Within HSE06, the Ti–vacancy complex (Ti_Si–v_Si) in 4H-silicon carbide (4H polytype, charge -3, spin 1/2, on the hexagonal site of Si and the quasi-cubic site of Si, about C1 symmetry, nucleus: C with 4 Si at 1.88 to 1.91 Å, 2.91 Å from the atom with the most spin) is found to have an A_iso(¹³C) of 15.2 MHz, a ¹³C anisotropic hyperfine parameter b (A∥ = a + 2b) of 5.28 MHz, a N↑ − N↓ in the atom's Voronoi cell of 0.045 electrons, a s contribution to the site's PAW-sphere spin magnetisation of 0.003 electrons and a p contribution to the site's PAW-sphere spin magnetisation of 0.027 electrons.